compound; space group; case; functional; remark; result
Ba₂YTaO₆ (barium yttrium tantalate); I4/m, No. 87; Ba-site vacancy (V_Ba); r2SCAN with HSE06 band edges; further charges may be stable; "unpaired electrons (charge +2) 0.00; unpaired electrons (charge -1) 1; unpaired electrons (charge -2) 0.00"
zinc-blende GeSi; F-43m; Ru on Si's site; r2SCAN with HSE06 band edges; further charges may be stable; "unpaired electrons (charge 0) 0.00; unpaired electrons (charge -1) 1"
SrIn₂Se₄; Fddd, No. 70; N at the Se position (N_Se), site 32h at 0.01 0.0 0.16; r2SCAN+rVV10 with HSE06 band edges; -; "unpaired electrons (charge +2) 1; unpaired electrons (charge +1) 0.00; unpaired electrons (charge 0) 1; unpaired electrons (charge -1) 0.00"
Hf₂N₂S; Immm, No. 71; Si at the N position (Si_N); r2SCAN with HSE06 band edges; further charges may be stable; "unpaired electrons (charge +3) 0.00; unpaired electrons (charge +2) 1; unpaired electrons (charge -1) 0.00"
PdSO₄ (palladium sulfate); C2/c, No. 15; Pd-site vacancy (V_Pd); r2SCAN with HSE06 band edges; further charges may be stable; "unpaired electrons (charge -1) 1; unpaired electrons (charge -2) 0.00"
Y₃CuGeSe₇; P6₃, No. 173; Cr at the Cu position (Cr_Cu); r2SCAN with HSE06 band edges; further charges may be stable; "unpaired electrons (charge +2) 3; unpaired electrons (charge +1) 4"
SrLaInO₄; Pca2₁, No. 29; In-site vacancy (V_In); r2SCAN with HSE06 band edges; further charges may be stable; "unpaired electrons (charge +1) 0.00; unpaired electrons (charge -2) 1; unpaired electrons (charge -3) 0.00"
K₂TiO₃ (potassium metatitanate); Cmcm, No. 63; O interstitial (Oᵢ); r2SCAN with HSE06 band edges; further charges may be stable; "unpaired electrons (charge 0) 0.00; unpaired electrons (charge -1) 1; unpaired electrons (charge -2) 0.00"
molybdenum trioxide-II; P2₁/m, No. 11; Cu at an interstitial site (Cuᵢ); r2SCAN+rVV10 with HSE06 band edges; further charges may be stable; "unpaired electrons (charge +3) 0.00; unpaired electrons (charge +2) 1; unpaired electrons (charge +1) 0.00; unpaired electrons (charge 0) 1"
LiMg₂InSe₄; Pmn2₁, No. 31; Li antisite on the Mg site (Li_Mg); r2SCAN+rVV10 with HSE06 band edges; -; "unpaired electrons (charge +1) 0.00; unpaired electrons (charge 0) 1; unpaired electrons (charge -1) 0.00"
Sc₆WO₁₂; R3̄, No. 148; O-site vacancy (V_O), site 18f at 0.02 0.22 0.39; r2SCAN with HSE06 band edges; further charges may be stable; "unpaired electrons (charge +2) 0.00; unpaired electrons (charge +1) 1"
CdSnF₆; R3̄, No. 148; Li at the Cd position (Li_Cd); r2SCAN with HSE06 band edges; further charges may be stable; "unpaired electrons (charge 0) 1; unpaired electrons (charge -1) 0.00"
Sr₄Hf₃SnO₁₂; P1̄, No. 2; O-site vacancy (V_O), site 2i at 0.43 0.51 0.75; r2SCAN with HSE06 band edges; further charges may be stable; "unpaired electrons (charge +2) 0.00; unpaired electrons (charge +1) 1; unpaired electrons (charge 0) 0.00"
CsBa2Ta3O10; P4/mmm; Ti on Ta's site, site 1d at 0.5 0.5 0.5; r2SCAN with HSE06 band edges; further charges may be stable; "unpaired electrons (charge 0) 1; unpaired electrons (charge -1) 0.00"
ordered Hg₀.₂₅Zn₀.₇₅Se; Pmn2₁, No. 31; Se antisite on the Zn site (Se_Zn), site 2a at 0 0.83 0.49; r2SCAN+rVV10 with HSE06 band edges; -; "unpaired electrons (charge +2) 0.00; unpaired electrons (charge +1) 1; unpaired electrons (charge 0) 0.00; unpaired electrons (charge -2) 0.00"
ordered CuIn₀.₅Al₀.₅Se₂; I4̄, No. 82; In-site vacancy (V_In); r2SCAN with HSE06 band edges; further charges may be stable; "unpaired electrons (charge 0) 1; unpaired electrons (charge -2) 1; unpaired electrons (charge -3) 0.00"